Computed values

PET-OMat-S (machine-learned potential) gives C1 Ge1 Si6 [R3] (under biaxial strain of -3% in the (0001) plane) a V/N of 15.8 Å^3/atom. SevenNet-0 (machine-learned potential) gives ferroelectric LiNbO₃ [R3c] (under uniaxial strain of +1.6% in the [112̄0] direction) a minimum optical phonon frequency ω_min at the Γ point (imaginary modes negative) of 131.8 cm-1.